Simulation summary

1. a-InGaZnO4 (cooling rate 270 K/ps), O atom (neighbours Ga at 1.88 Å (which has 4 O), In at 2.18 Å (6 O), In at 2.26 Å (5 O), In at 2.29 Å (5 O); 2.72 Å from the defect) at an O vacancy (charge 0; the missing O was bonded to 2 In and 2 Zn; nearest metals Zn at 1.5 Å, Zn at 1.9 Å, In at 1.9 Å, In at 2.4 Å and Ga at 3.5 Å), 1 eV broadening, energies calibrated against the measured ZnO peak: r2SCAN with half a core hole (remark: not checked against measurements; a learned potential made the glass) cross section at the 1st of 2 maxima in the O K-edge NEXAFS spectrum 0.92 Mb, O K-edge XANES peak height (absolute cross section, 2nd of 2 peaks) 1.35 Mb